{"formula": "a 3-layer stack of BN in Ab Bc Ab stacking", "case": "sites lettered from the bottom, anions in capitals, doped by two symmetric gates, carriers at 300 K, atoms held fixed", "xc": "r2SCAN+rVV10", "remark": "not checked against measurements", "share of the carriers on layer 1 from the bottom with 0.3×10¹³ holes per cm²": 0.46, "share of the carriers on layer 2 from the bottom with 0.3×10¹³ holes per cm²": 0.09, "share of the carriers on layer 3 from the bottom with 0.3×10¹³ holes per cm²": 0.46}